DFT results

formula, theory, remark, result
zinc-blende ZnTe(110)/cubic InP(110) interface, r²SCAN+rVV10 with HSE06 band edges, -, ΔEv (ZnTe relative to InP) 0.29 eV
cubic Sc₂O₃(110)/rhombohedral GaF₃(101̄4) interface, r²SCAN+rVV10 with HSE06 band edges, -, ΔEv (Sc₂O₃ relative to GaF₃) 2.67 eV; ΔEc (Sc₂O₃ relative to GaF₃) 0.59 eV
tetragonal Ga₂AsP(112) [zincblende (110)]/perovskite YScO₃(100) interface, r²SCAN+rVV10 with HSE06 band edges, -, ΔEv (Ga₂AsP relative to YScO₃) 3.14 eV; ΔEc (Ga₂AsP relative to YScO₃) -1.40 eV
I4/mmm Sr4P2O(001) on I-42m Zr3GeO8(001), r²SCAN+rVV10 with HSE06 band edges, -, ΔEv (Sr₄P₂O relative to Zr₃GeO₈) 2.78 eV; ΔEc (Sr₄P₂O relative to Zr₃GeO₈) -1.02 eV
P21/c As2Se3(010) on Fm-3m BaF2(110), r²SCAN+rVV10 with HSE06 band edges, -, ΔEv (As₂Se₃ relative to BaF₂) 3.27 eV; ΔEc (As₂Se₃ relative to BaF₂) -3.60 eV
hexagonal BaAgP(0001)/wurtz-stannite Cu₂HgSiSe₄(010) interface, r²SCAN+rVV10 with HSE06 band edges, -, ΔEv (BaAgP relative to Cu₂HgSiSe₄) 1.15 eV; ΔEc (BaAgP relative to Cu₂HgSiSe₄) 0.84 eV
zinc-blende ZnTe(110)/cubic CuI(110) interface, r²SCAN+rVV10 with HSE06 band edges, not checked against measurements, ΔEv (ZnTe relative to CuI) 0.10 eV; ΔEc (ZnTe relative to CuI) -0.42 eV
cubic PbTiO₃(110)/tetragonal CuInS₂(110) interface, r²SCAN+rVV10 with HSE06 band edges, -, ΔEv (PbTiO₃ relative to CuInS₂) -1.54 eV; ΔEc (PbTiO₃ relative to CuInS₂) -0.02 eV
cubic ZnAl₂O₄(110)/cubic BP(110) interface, r²SCAN+rVV10 with HSE06 band edges, -, ΔEv (ZnAl₂O₄ relative to BP) -2.90 eV; ΔEc (ZnAl₂O₄ relative to BP) 1.18 eV
tetragonal KInTe₂(110)/rhombohedral BaSiF₆(112̄0) interface, r²SCAN+rVV10 with HSE06 band edges, -, ΔEv (KInTe₂ relative to BaSiF₆) 6.12 eV; ΔEc (KInTe₂ relative to BaSiF₆) -2.58 eV
Ia-3d Y3Al5O12(110) on F-43m AlSb(110), r²SCAN+rVV10 with HSE06 band edges, -, ΔEv (Y₃Al₅O₁₂ relative to AlSb) -3.82 eV; ΔEc (Y₃Al₅O₁₂ relative to AlSb) 0.87 eV
I4/mmm Ba2ZnN2(110) on P2/c ScNbO4(010), r²SCAN+rVV10 with HSE06 band edges, -, ΔEv (Ba₂ZnN₂ relative to ScNbO₄) 3.11 eV; ΔEc (Ba₂ZnN₂ relative to ScNbO₄) -0.85 eV
trigonal GaPO₄(0001)/hexagonal BaAgSb(0001) interface, r²SCAN+rVV10 with HSE06 band edges, -, ΔEv (GaPO₄ relative to BaAgSb) -5.04 eV; ΔEc (GaPO₄ relative to BaAgSb) 1.32 eV
Pnma Na2S5(110) on R3m MoS2(0001), r²SCAN+rVV10 with HSE06 band edges, -, ΔEv (Na₂S₅ relative to MoS₂) 0.26 eV; ΔEc (Na₂S₅ relative to MoS₂) 1.63 eV
"chalcopyrite AgAlTe₂(101)/tetragonal CdSnAs₂(101) interface, lattice match 2", HSE06, this method missed its lab check, ΔEv (AgAlTe₂ relative to CdSnAs₂) -0.64 eV; ΔEc (AgAlTe₂ relative to CdSnAs₂) 1.14 eV
cubic PbSe(111)/hexagonal ZnS(101̄0) [4H polytype] interface, r²SCAN+rVV10 with HSE06 band edges, -, ΔEv (PbSe relative to ZnS) 1.75 eV